{"compound": "HfVGe", "space_group": "P4/nmm", "method": "MS0", "average DOS within approximately ±0.2 eV of the Fermi level [states/eV per atom]": 0.422}
{"compound": "NbW3Se8 (niobium tungsten selenide)", "space_group": "Imm2, orthorhombic", "system": "Fe substitutional on W (site 1 of 2), 1-in-6 replacement", "method": "HSE06", "average DOS within approximately ±0.4 eV of the Fermi level [states/eV per atom]": 0.029}
{"compound": "Cs2HgClBr3", "space_group": "Immm, orthorhombic", "system": "neutral native Hg interstitial, vs. pure elements, 35 atoms/cell", "method": "HSE06", "remark": "doubtful: it includes the strain energy of another functional's geometry", "defect formation energy [eV]": 0.6}
{"compound": "Pb2TaRuO6 (lead tantalum ruthenium oxide)", "space_group": "R-3, rhombohedral", "method": "r²SCAN", "length of lattice vector a [Å]": 5.678, "lattice parameter c [Å]": 13.76}